DFT results

* substitutional C on the Si site with added F near the SiO2/4H-SiC{0001} interface, in the 4H-SiC, 3.2 Å away from interface 1 with SiO2, Si face (0001): TASK (remark: one site in one model; its depth differs with its charge; the same calculation in HSE06 missed its lab check) trap energy E_T − E_V for the +1/0 transition, with E_V of 4H-SiC 1.61 eV, trap energy E_T − E_V for the 0/-1 transition, with E_V of 4H-SiC 2.33 eV